We ran LDA on TiNb4C4 (001) [I4/m] (film thickness 8.9 Å) (remark: doubtful) and found that its density of states within about 0.2 eV of the Fermi energy is 0.358 states/eV per atom.
We ran MS-B86bl on the (10-10) surface of LaRuZn [P-62m] (12.0 Å film) and found that its density of states within about 0.2 eV of the Fermi energy is 0.535 states/eV per atom.
We ran PBEsol on TaMo6 (11-20) [R-3] (film thickness 5.9 Å) and found that its density of states within about 0.2 eV of the Fermi energy is 1.196 states/eV per atom.
We ran HISS on the (11-20) surface of TiIr2RhAl4 [R-3m] (6.4 Å film) (remark: not the ground state) and found that its density of states within about 0.2 eV of the Fermi energy is 0.251 states/eV per atom, its near-E_F spin polarization is 16.48 % and its largest on-site spin moment is 1.150 μB.
We ran r2SCAN on Ta3Se4 (11-20) [P6_3/m] (film thickness 10.0 Å) and found that its density of states within about 0.2 eV of the Fermi energy is 0.452 states/eV per atom.
When a thin (100)-oriented layer of Sc2Pt2Ga (≈8-Å-thick layer with the outermost Ga substituted by Al, indices in the ordered crystal's lattice basis) is calculated with HSE12s+SOC, the density of states within about 0.2 eV of the Fermi energy is 0.515 states/eV per atom.
When SrLaCoH6 (110) [F-43m] (film thickness 5.1 Å) is calculated with rMS-RPBEl, the density of states within about 0.2 eV of the Fermi energy is 0.246 states/eV per atom, the near-E_F spin polarization is 99.73 % and the largest on-site spin moment is 0.788 μB.
When Na6CdGe2 (010) [C2/m] (film thickness 5.2 Å) is calculated with r2SCAN, the density of states within about 0.2 eV of the Fermi energy is 0.212 states/eV per atom.
When AgNiS2 (11-20) [P6_3/mmc] (film thickness 8.3 Å) is calculated with HSE06, the density of states within about 0.2 eV of the Fermi energy is 0.326 states/eV per atom.
We ran optB88-vdW on TaRuSi (010) [Pnma] (film thickness 3.8 Å) and found that its density of states within about 0.2 eV of the Fermi energy is 0.822 states/eV per atom.
We ran r2SCAN+SOC on the (11-20) surface of CaPdAgZn [R3m] (6.6 Å film) and found that its density of states within about 0.2 eV of the Fermi energy is 0.378 states/eV per atom.
When the (11-20) surface of Hf2ZnC [R-3m] (8.1 Å film) is calculated with PBEsol, the density of states within about 0.2 eV of the Fermi energy is 0.688 states/eV per atom.
We ran PBEsol on Pd2B (110) [Pnnm] (film thickness 13.8 Å) and found that its density of states within about 0.2 eV of the Fermi energy is 0.295 states/eV per atom.
When TiPdNiGa (110) [F-43m] (film thickness 4.2 Å) is calculated with vdW-DF-cx, the density of states within about 0.2 eV of the Fermi energy is 1.042 states/eV per atom.
We ran PBEsol on CaLaCuGa (110) [F-43m] (film thickness 7.7 Å) and found that its density of states within about 0.2 eV of the Fermi energy is 0.722 states/eV per atom.
When Heusler Zr2TiAl is calculated with r2SCAN, the density of states within about 0.2 eV of the Fermi energy is 0.730 states/eV per atom, the Fermi velocity averaged over the Fermi surface is 3.114 10⁵ m/s, the near-E_F spin polarization is -31.32 % and the largest on-site spin moment is 1.780 μB.
When Y2Pt2In (100) [P4/mbm] (film thickness 15.4 Å) is calculated with PBEsol (remark: doubtful), the density of states within about 0.2 eV of the Fermi energy is 0.597 states/eV per atom.
We ran optPBE-vdW on Sr5AgZn4 [P4/mmm] and found that its density of states within about 0.2 eV of the Fermi energy is 0.704 states/eV per atom.
We ran PBEsol on the (100) surface of LaZnAl [Imm2] (9.2 Å film) and found that its density of states within about 0.2 eV of the Fermi energy is 0.732 states/eV per atom.
We ran HSE12+SOC on Sc3GeS2 (11-20) [P-3m1] (film thickness 5.6 Å) and found that its density of states within about 0.2 eV of the Fermi energy is 0.303 states/eV per atom.
We ran r2SCAN+SOC on SrPd2Sb2 [P4/nmm] and found that its density of states within about 0.2 eV of the Fermi energy is 0.441 states/eV per atom.
We ran PBEsol on a thin (110)-oriented layer of CV2 (thickness of about 7 Å, with substitution of the outermost V by Mo) and found that its density of states within about 0.2 eV of the Fermi energy is 0.992 states/eV per atom.
When MnCo5 [P4/mmm] is calculated with HSE06, the density of states within about 0.2 eV of the Fermi energy is 0.288 states/eV per atom, the near-E_F spin polarization is -31.00 % and the largest on-site spin moment is 3.682 μB.
When Mg5In (10-10) [R32] (film thickness 6.3 Å) is calculated with PBEsol (remark: doubtful), the density of states within about 0.2 eV of the Fermi energy is 0.501 states/eV per atom.
When In2TeSe [R-3m] is calculated with HSE06, the density of states within about 0.2 eV of the Fermi energy is 0.447 states/eV per atom and the Fermi velocity averaged over the Fermi surface is 8.377 10⁵ m/s.
We ran HSE06 on the (100) surface of NbW4Mo2 [Fmm2] (7.9 Å film) and found that its density of states within about 0.2 eV of the Fermi energy is 0.636 states/eV per atom.
When Zr2AgIn [P4/mmm] is calculated with HSE06, the density of states within about 0.2 eV of the Fermi energy is 0.732 states/eV per atom and the Fermi velocity averaged over the Fermi surface is 3.789 10⁵ m/s.
We ran HSE06 on BaPdIn (001) [C2/m] (film thickness 17.1 Å) and found that its density of states within about 0.2 eV of the Fermi energy is 0.542 states/eV per atom.
We ran r2SCAN on the (100) surface of Ca2AgIn [Pmma] (10.5 Å film) (remark: doubtful) and found that its density of states within about 0.2 eV of the Fermi energy is 0.665 states/eV per atom.
We ran LDA on MnFeHfSi2 [I-4m2] and found that its density of states within about 0.2 eV of the Fermi energy is 0.723 states/eV per atom, its near-E_F spin polarization is -37.88 % and its largest on-site spin moment is 1.759 μB.
We ran WC on RhCo (101) [P4/mmm] (film thickness 10.5 Å) and found that its density of states within about 0.2 eV of the Fermi energy is 1.653 states/eV per atom, its near-E_F spin polarization is -15.73 % and its largest on-site spin moment is 1.917 μB.
We ran PBEsol on TaAu2Cu (110) [P4mm] (film thickness 10.1 Å) and found that its density of states within about 0.2 eV of the Fermi energy is 0.665 states/eV per atom.